First-principles data

Within DFT-LDA, a 2D sheet of HfTaSe4 [C2/m] (1L) is found to have a work function of 4.9 eV.
Within DFT-LDA, the (110) HfTi2 surface [C2/m] (thickness t = 5.7 Å) is found to have a work function of 3.6 eV.
Within DFT (PBE), the (10-10) δ-Ni2Al3 surface (thickness t = 10.5 Å) is found to have a work function of 4.6 eV.
the (110) RuGe surface [Pm-3m] (thickness t = 12.9 Å) was studied in DFT (r2SCAN), where its work function equals 4.8 eV.